First-principles data

Crystal, Symmetry, Functional, Result
LiPbInSe3, Cmcm, r2SCAN+rVV10, lowest optical phonon frequency -17 1/cm; top of the phonon spectrum at Γ with the LO–TO correction applied 384 1/cm
orthorhombic lithium beryllium fluoride (Li2BeF4), #62, r2SCAN+rVV10, lowest optical phonon frequency 75 1/cm; top of the phonon spectrum at Γ with the LO–TO correction applied 1007 1/cm; total width of the hyperbolic bands 443 1/cm; wavenumber of the lowest infrared-active vibration 281 1/cm
half-Heusler SnPtZr, -, r2SCAN+rVV10, lowest optical phonon frequency 168 1/cm; top of the phonon spectrum at Γ with the LO–TO correction applied 210 1/cm
orthorhombic potassium nickel telluride (K2NiTe), #63, r2SCAN+rVV10, lowest optical phonon frequency -63 1/cm; top of the phonon spectrum at Γ with the LO–TO correction applied 252 1/cm
sanmartinite (WZnO4), -, r2SCAN+rVV10, lowest optical phonon frequency 91 1/cm; top of the phonon spectrum at Γ with the LO–TO correction applied 906 1/cm; total width of the hyperbolic bands 616 1/cm
Mg(N3)2, P-3m1, r2SCAN+rVV10, lowest optical phonon frequency -46 1/cm; top of the phonon spectrum at Γ with the LO–TO correction applied 2289 1/cm
monoclinic zinc niobium vanadium oxide (ZnNbVO6), #8, r2SCAN+rVV10, lowest optical phonon frequency -10 1/cm; top of the phonon spectrum at Γ with the LO–TO correction applied 976 1/cm
rhombohedral gallium sulfide (Ga2S3), #160, r2SCAN+rVV10, lowest optical phonon frequency 41 1/cm; top of the phonon spectrum at Γ with the LO–TO correction applied 448 1/cm; total width of the hyperbolic bands 100 1/cm
rhombohedral Ca3RuC4N4, #160, r2SCAN+rVV10, lowest optical phonon frequency 74 1/cm; top of the phonon spectrum at Γ with the LO–TO correction applied 1916 1/cm; total width of the hyperbolic bands 377 1/cm; wavenumber of the lowest infrared-active vibration 74 1/cm
brannerite-type V2ZnO6, #12, r2SCAN+rVV10, lowest optical phonon frequency 78 1/cm; top of the phonon spectrum at Γ with the LO–TO correction applied 976 1/cm
TaOCl2, C2/m, r2SCAN+D4, lowest optical phonon frequency 64 1/cm; top of the phonon spectrum at Γ with the LO–TO correction applied 864 1/cm; total width of the hyperbolic bands 589 1/cm; wavenumber of the lowest infrared-active vibration 93 1/cm
orthorhombic molybdenum oxide (MoO3), #26, r2SCAN+rVV10, lowest optical phonon frequency 17 1/cm; top of the phonon spectrum at Γ with the LO–TO correction applied 1022 1/cm
monoclinic ZnC2N3, #12, r2SCAN+rVV10, lowest optical phonon frequency 41 1/cm; top of the phonon spectrum at Γ with the LO–TO correction applied 2340 1/cm; total width of the hyperbolic bands 223 1/cm; wavenumber of the lowest infrared-active vibration 90 1/cm
tetragonal tantalum copper hydride (Ta2CuH3), #129, DFT-r2SCAN, lowest optical phonon frequency 63 1/cm; highest Γ-point phonon frequency without LO–TO splitting 1416 1/cm; frequency ω for in-phase motion of hydrogen and its periodic copies 1270 1/cm
cubic thallium copper iodide (Tl3CuI4), #217, r2SCAN+rVV10, lowest optical phonon frequency 22 1/cm; top of the phonon spectrum at Γ with the LO–TO correction applied 110 1/cm; frequency ω for in-phase motion of copper and its periodic copies 85 1/cm
trigonal calcium tin chloride (Ca2SnCl6), #162, r2SCAN+rVV10, lowest optical phonon frequency 26 1/cm; wavenumber of the lowest infrared-active vibration 26 1/cm; spectral width with ε′ < 0 between 30 and 330 cm⁻¹ 92 1/cm
monoclinic TlNaCO3, #12, r2SCAN+rVV10, lowest optical phonon frequency -20 1/cm; top of the phonon spectrum at Γ with the LO–TO correction applied 1475 1/cm
monoclinic TlC2O2, #12, r2SCAN+rVV10, lowest optical phonon frequency 39 1/cm; top of the phonon spectrum at Γ with the LO–TO correction applied 1798 1/cm; total width of the hyperbolic bands 245 1/cm; wavenumber of the lowest infrared-active vibration 72 1/cm
rhombohedral lithium thallium chloride (Li3TlCl6), #146, r2SCAN+rVV10, lowest optical phonon frequency 79 1/cm; top of the phonon spectrum at Γ with the LO–TO correction applied 357 1/cm; total width of the hyperbolic bands 99 1/cm; wavenumber of the lowest infrared-active vibration 79 1/cm
TaO2(CNO), C2/m, r2SCAN+rVV10, lowest optical phonon frequency -95 1/cm; top of the phonon spectrum at Γ with the LO–TO correction applied 2308 1/cm
orthorhombic K3OCl, #62, r2SCAN+rVV10, lowest optical phonon frequency 41 1/cm; top of the phonon spectrum at Γ with the LO–TO correction applied 350 1/cm; frequency ω for in-phase motion of potassium and its periodic copies 129 1/cm
AgOCN, P21/m, r2SCAN+rVV10, lowest optical phonon frequency 29 1/cm; top of the phonon spectrum at Γ with the LO–TO correction applied 2347 1/cm; total width of the hyperbolic bands 229 1/cm
trigonal yttrium aluminum boride (Y20Al19B18), #164, DFT-r2SCAN, lowest optical phonon frequency 32 1/cm; highest Γ-point phonon frequency without LO–TO splitting 713 1/cm; root-mean-square vibrational frequency 344 1/cm
B2SO6, C2, r2SCAN+rVV10, lowest optical phonon frequency 41 1/cm; top of the phonon spectrum at Γ with the LO–TO correction applied 1581 1/cm; total width of the hyperbolic bands 663 1/cm; wavenumber of the lowest infrared-active vibration 543 1/cm
TlMgCl3, Pnma, r2SCAN+rVV10, lowest optical phonon frequency 23 1/cm; top of the phonon spectrum at Γ with the LO–TO correction applied 340 1/cm; total width of the hyperbolic bands 32 1/cm; wavenumber of the lowest infrared-active vibration 34 1/cm
CaInCl3, R-3, r2SCAN+rVV10, lowest optical phonon frequency 43 1/cm; highest phonon frequency 303 1/cm
NaZr2H3O3, R3m, r2SCAN+rVV10, lowest optical phonon frequency 93 1/cm; top of the phonon spectrum at Γ with the LO–TO correction applied 1496 1/cm; frequency ω for in-phase motion of sodium and its periodic copies 150 1/cm
HfClF3, P-1, r2SCAN+rVV10, lowest optical phonon frequency 74 1/cm; top of the phonon spectrum at Γ with the LO–TO correction applied 565 1/cm; total width of the hyperbolic bands 329 1/cm; wavenumber of the lowest infrared-active vibration 80 1/cm
orthorhombic lead sulfide (PbS), #63, r2SCAN+rVV10, lowest optical phonon frequency 26 1/cm; top of the phonon spectrum at Γ with the LO–TO correction applied 269 1/cm
cubic potassium vanadium bromide (KVBr6), #205, r2SCAN+rVV10, lowest optical phonon frequency -46 1/cm; top of the phonon spectrum at Γ with the LO–TO correction applied 283 1/cm
LiSrNi4P4, P4/mmm, DFT-r2SCAN, lowest optical phonon frequency 69 1/cm; highest Γ-point phonon frequency without LO–TO splitting 446 1/cm; root-mean-square vibrational frequency 241 1/cm
RbYSe2, R-3m, r2SCAN+rVV10, lowest optical phonon frequency 76 1/cm; top of the phonon spectrum at Γ with the LO–TO correction applied 234 1/cm; total width of the hyperbolic bands 95 1/cm